Simulation summary

| formula | space group | theory | result |
|---|---|---|---|
| MgMn₂N₂ | I4/mmm, no. 139 | r2SCAN | maximum on-site magnetic moment 3.38 Bohr magnetons; magnetization 0.00 T; abs((N_↑ − N_↓)/(N_↑ + N_↓)) at E_F 0.0 %; E(lowest non-FM order) − E(FM) -144.5 meV per magnetic atom |
| Rb2PtF6 | P-3m1 | r²SCAN+rVV10 | mean atomic volume 15.7 Å³ per atom |